Computed values

Formula & Symmetry & System & Functional & Remark & Result \\
\hline
La2BiAl3O9 & Cmmm & - & PBE0@PBE & doubtful: the step to a band edge, which was taken from another method's bands, may not hold here & calculated VBM–CBM gap 5.41 eV \\
Ta₂O₅ & Cmmm, no. 65 & - & MACE-MPA-0 (machine-learned potential) & - & ΔE relative to Pmmn 0.00 meV per atom \\
ordered Ge₀.₁₂₅Si₀.₈₇₅ & Pmm2, no. 25 & at 1 GPa & Tersoff (force field) & - & lowest ω_opt(Γ) (< 0 if imaginary) 136.7 cm^-1 \\
ordered CsPbCl₁.₅Br₁.₅ & P-4m2, no. 115 & +3% biaxial strain in the (001) plane & DFT (PBEsol) & - & hole eff. mass (directional harmonic avg.) 0.216 m_e \\
Sn₂FeNbO₆ & Pmm2, no. 25 & -1.6% uniaxial strain along [010] & rev-vdW-DF2 & - & lattice parameter a 3.840 Å; unit cell dimension b 7.671 Å; unit-cell edge length c 4.675 Å; ρ 5.814 g/cm3; mean NN distance 1.962 Å; shortest center-to-vertex distance in the Sn coordination polyhedron 2.206 Å \\
Li₂AgSn & Fm-3m, no. 225 & - & DFT (PBE) & - & enthalpy of formation -0.32 eV atom⁻¹ \\
GaP & - & 2D sheet & DFT (PBE) & - & mean NN distance 2.265 Å; vertical distance between the top and bottom atoms 0.000 Å; lattice parameter a 3.924 Å; average distance from the P site to its 3 nearest neighbors 2.265 Å \\
Fe₂MnO₅ & Cmcm, no. 63 & - & PBE+U & - & lattice parameter a 3.815 Å; unit cell dimension b 9.892 Å; unit-cell edge length c 9.784 Å \\
WCrO₆ & P4/nmm, no. 129 & - & DFT (PBE) & - & enthalpy of formation -1.75 eV atom⁻¹ \\
YScN₂ & Cm, no. 8 & - & LAK & doubtful & average electron effective mass 0.24 m_e \\
ordered In₀.₅Al₀.₅N & P3m1, no. 156 & -0.8% biaxial strain in the (0001) plane & DFT (PBEsol) & - & lattice parameter a 3.281 Å; unit-cell edge length c 5.474 Å; ρ 5.527 g/cm3; mean NN distance 1.948 Å; shortest center-to-vertex distance in the In coordination polyhedron 2.090 Å; longest center-to-vertex distance in the In coordination polyhedron 2.173 Å \\
SnHfS₄ & P-3m1, no. 164 & - & DFT-LDA & - & average electron effective mass 0.42 m_e \\